formula & space group & system & theory & remark & result \\
\hline
Cs2AgGa3F12 & R-3m & - & DFT (r2SCAN) & - & mean Bader basin volume (Cs) 36.6 Å³; mean Bader basin volume (Ag) 19.7 Å³; mean Bader basin volume (Ga) 6.4 Å³; mean Bader basin volume (F) 14.5 Å³ \\
rhombohedral GdAuS2 & R-3m & - & r2SCAN+rVV10 & - & electron density of states mass 1.7 m_e; effective density of conduction states at 300 K 5.3e+19 per cm³; distance to the next conduction band of its spin 0.16 eV; hole mass 0.63 m_e; hole density of states mass 1.0 m_e; effective density of valence states at 300 K 2.5e+19 per cm³ \\
scheelite LiErF4 & - & - & DFT (r2SCAN) & - & hole mass (in the ab plane) 16 m_e; hole mass (along c) 5.5 m_e \\
KTlSnBr6 & P-31c & 119Sn Mössbauer spectrum & r2SCAN+rVV10 & - & isomer shift against CaSnO3 or SnO2 (Sn) 1.08 mm/s; quadrupole splitting (Sn) 0.00 mm/s; field gradient Vzz (Sn) 0.044 ×10²¹ V/m²; field gradient's asymmetry (Sn) 0.00 \\
Sc3Hf2In3 & Immm & - & DFT (r2SCAN) & - & states at the Fermi level per eV per atom of its element (Sc 3d) 0.84; states at the Fermi level per eV per atom of its element (Hf 5d) 0.72; states at the Fermi level per eV per atom of its element (In 5s) 0.018; states at the Fermi level per eV per atom of its element (In 5p) 0.20 \\
rhombohedral BiCuS2 & R-3m & - & r2SCAN+rVV10 & - & field gradient Vzz (Bi) 3.55 ×10²¹ V/m²; field gradient's asymmetry (Bi) 0.00; quadrupole coupling size (Bi) 36.2 MHz; highest NQR line (Bi) 6.04 MHz; field gradient Vzz (Cu) -9.35 ×10²¹ V/m²; field gradient's asymmetry (Cu) 0.00 \\
Cr2S2BrCl & Pmm2 & - & r2SCAN+rVV10 & - & quadrupole coupling size (Cl) 19.7 MHz; highest NQR line (Cl) 10.1 MHz \\
tetragonal ZrSb2 & I4/mcm & - & DFT (r2SCAN) & - & interband ε2 (0.5 eV) 26; interband ε2 (0.75 eV) 16; interband ε2 (1 eV) 14; interband ε2 (1.25 eV) 18; interband ε2 (1.5 eV) 27; interband ε2 (2 eV) 23 \\
monoclinic Ca3ThZr2N6 & C2/m & - & DFT (r2SCAN) & - & electron effective mass 0.39 m_e \\
orthorhombic TlCoCl3 & Pbca & - & r2SCAN+U & - & electron mass (along b) 30 m_e; electron mass (along a) 33 m_e \\
triclinic SrLaMnTiO6 & P1 & - & r2SCAN+U shifted to the HSE06 gap & - & refractive index at long wavelengths 2.21; electronic permittivity 4.88; refractive index at 589 nm 2.31; birefringence at long wavelengths 0.033; birefringence at 589 nm 0.041; Abbe number 13 \\
tetragonal Fr2K5O2Br3 & I4/mmm & - & DFT (r2SCAN) & - & r2SCAN gap without the coupling 1.41 eV \\
monoclinic RbSr2PuBr8 & P2/m & - & r2SCAN+rVV10 & - & site moments (Pu) 4.80 μB \\
rhombohedral NaSr3SbO6 & R-3c & - & DFT (r2SCAN) & - & field gradient Vzz (Na) -1.26 ×10²¹ V/m²; field gradient's asymmetry (Na) 0.00; quadrupole coupling size (Na) 3.17 MHz; highest NQR line (Na) 1.59 MHz; field gradient Vzz (Sr) -5.88 ×10²¹ V/m²; field gradient's asymmetry (Sr) 0.08 \\
monoclinic Cs2InTiI6 & C2/m & - & r2SCAN+U+rVV10 & - & energy above hull 38 meV/atom; density 4.52 g/cm³; formation energy with spin-orbit coupling -1.177 eV/atom \\
tetragonal Cs4KCr3Cl12 & I4/mmm & - & r2SCAN+U+rVV10 & - & hole mass (in the ab plane) 0.34 m_e; hole mass (along c) 2.2 m_e \\
triclinic MgMo2O2(PO4)2 & P1 & - & r2SCAN+U & - & electron mass (along c) 0.42 m_e \\
Y2Rh3IrGe4 & P-4m2 & - & DFT (r2SCAN) & - & bulk modulus 150 GPa \\
hexagonal Y3PdIn3Ge2 & P-62m & - & DFT (r2SCAN) & - & electrons per atom (filled shells, Y 4d) 2.1; band centre from the Fermi level (filled shells, Y 4d) -2.57 eV; electrons per atom (filled shells, Pd 4d) 9.3; band centre from the Fermi level (filled shells, Pd 4d) -3.79 eV; electrons per atom (filled shells, In 5s) 1.0; band centre from the Fermi level (filled shells, In 5s) -6.41 eV \\
monoclinic Na3HoEr2Te6 & C2/m & - & r2SCAN+rVV10 & 4f levels left out & computed least direct gap 2.13 eV; computed band gap with spin-orbit coupling 1.16 eV; computed least direct gap with spin-orbit coupling 1.99 eV \\
monoclinic Sr2Au6ZnAl & C2/m & - & DFT (r2SCAN) & - & volume 23.1 Å³/atom \\
orthorhombic ZrTa5Mo6 & Immm & - & DFT (r2SCAN) & - & mean Bader basin volume (Zr) 13.6 Å³; mean Bader basin volume (Ta) 15.9 Å³; mean Bader basin volume (Mo) 18.3 Å³ \\
orthorhombic Y2AgGa & Amm2 & - & DFT (r2SCAN) & - & resistivity times mean free path along worst axis 36.1 ×10⁻¹⁶ Ω m²; spin polarisation of current 2 % \\
orthorhombic Rb2Pd(NO2)2Cl2 & Cmce & - & DFT (r2SCAN) & - & field gradient Vzz (Rb) 1.42 ×10²¹ V/m²; field gradient's asymmetry (Rb) 0.67; quadrupole coupling size (Rb) 4.57 MHz; highest NQR line (Rb) 2.45 MHz; field gradient Vzz (N) -7.69 ×10²¹ V/m²; field gradient's asymmetry (N) 0.31 \\
monoclinic CdIn2I2Br2 & C2/m & - & r2SCAN+rVV10 shifted to the HSE06 gap & - & refractive index at 589 nm (nearly perpendicular to the ab plane) 2.56; refractive index at 589 nm (along b) 2.65; refractive index at 589 nm (at 5° from a) 2.72 \\
orthorhombic CoNi14Al & Amm2 & - & DFT (r2SCAN) & - & states at the Fermi level per eV per atom of its element (Co 3d) 1.11; states at the Fermi level per eV per atom of its element (Ni 3d) 1.05; states at the Fermi level per eV per atom of its element (Al 3p) 0.21 \\
monoclinic AuSbO4 & C2/c & - & DFT (r2SCAN) & - & volume 16.6 Å³/atom \\
orthorhombic YSi & Pnma & - & DFT (r2SCAN) & - & electrons per atom (filled shells, Y 4d) 2.2; band centre from the Fermi level (filled shells, Y 4d) -2.08 eV; electrons per atom (filled shells, Si 3p) 3.0; band centre from the Fermi level (filled shells, Si 3p) -3.04 eV \\
monoclinic KGaH3BP2O10 & C2/c & - & DFT (r2SCAN) & - & elastic constant (C11) 117 GPa; elastic constant (C12) 32.3 GPa; elastic constant (C13) 27.2 GPa; elastic constant (C22) 125 GPa; elastic constant (C23) 59.4 GPa; elastic constant (C33) 160 GPa \\
orthorhombic FeAsS & Pmn2_1 & - & DFT (r2SCAN) & - & nearest neighbours (Fe–S) 2.25 Å; nearest neighbours (Fe–As) 2.32 Å \\
orthorhombic Pr2Co2Al & Immm & - & DFT (r2SCAN) & - & width of hyperbolic range 0.00 eV; mean interband ε2 from 800 to 2500 nm 38 \\
triclinic CrVO3 & P1 & - & r2SCAN+U & - & energy above hull 9 meV/atom; density 5.05 g/cm³ \\